DFT results

We ran rev-vdW-DF2 on the (110) facet of TiNb$_2$CN$_2$ in I4mm (4.4 Å thick) and found that its WF is 3.56 eV.

When CoCu in P2/m is calculated with SevenNet-0 (machine-learned potential), the cell volume per atom is 11.4 Å³/atom.